First-principles data

Ag2AuSn [Pm] was studied in MACE-MPA-0 (machine-learned potential), where its B_0 equals 71 GPa.
Within rigid-ion Morse (force field), TiSiO4 [F-43m, no. 216] is found to have a B_0 of 109 GPa.
Within MACE-MPA-0 (machine-learned potential), HfFe5Sn2Ge2 [Cm, no. 8] is found to have a B_0 of 83 GPa.
CoPtAl2 [P4/mmm, no. 123] was studied in MACE-MPA-0 (machine-learned potential), where its B_0 equals 195 GPa.
Within DFT-PBE, Al2AsSb [R3m] is found to have a B_0 of 56 GPa.
Ti3Cu [Pm-3n, no. 223] was studied in EAM (force field), where its B_0 equals 96 GPa.
Within PET-MAD-S 1.6 (machine-learned potential), Zn5S2Se2Te [R3m, no. 160] is found to have a B_0 of 62 GPa.
Within PET-OMat-S+D3(BJ) (machine-learned potential), W4Se5Te3 [Pm, no. 6] is found to have a B_0 of 51 GPa.
In5GaN6 [P3m1, no. 156] was studied in DFT-PBEsol, where its B_0 equals 141 GPa.
Within DFT (r2SCAN), Co [Fm-3m] is found to have a B_0 of 207 GPa. As measured, it has a bulk modulus of 187 GPa (fcc).
BaB6 [Pm-3m, no. 221] was studied in DFT-PBEsol, where its B_0 equals 151 GPa.
ZrSiC2 [P3m1, no. 156] was studied in MACE-MPA-0 (machine-learned potential), where its B_0 equals 145 GPa.
Within revPBE+U, NaLaHf2O6 [P4/mmm, no. 123] (external pressure of 12 GPa) is found to have a B_0 of 205 GPa.
Within DFT-PBEsol, B2NP [P3m1] is found to have a B_0 of 222 GPa.
Within PBE+D3(BJ), TaMoSe4 [P-6m2, no. 187] is found to have a B_0 of 54 GPa.
Within MACE-MPA-0 (machine-learned potential), SnSi3C2Ge2 [Cm] is found to have a B_0 of 93 GPa.
Within DFT (r2SCAN), SnSi5 [P3m1, no. 156] is found to have a B_0 of 83 GPa.
Zn7S4Se3 [R3m] was studied in Stillinger-Weber (force field), where its B_0 equals 83 GPa.
InAlO3 [Cm, no. 8] was studied in MACE-MPA-0 (machine-learned potential), where its B_0 equals 89 GPa.
Within PBE+D3(BJ), alpha-quartz SiO2 [P3221] is found to have a B_0 of 37 GPa. Measurements on it find a bulk modulus of 36 GPa (quartz, 298 K).
Within DFT (r2SCAN), Ta2NbN3 [R32, no. 155] is found to have a B_0 of 351 GPa.
Within PET-OMat-S (machine-learned potential), Mo6PbSe4S4 [P-1, no. 2] is found to have a B_0 of 52 GPa.
TaNbP2 [Pmm2, no. 25] was studied in DFT-PBEsol, where its B_0 equals 208 GPa.
ZrPtSi [F-43m, no. 216] was studied in optB88-vdW, where its B_0 equals 154 GPa.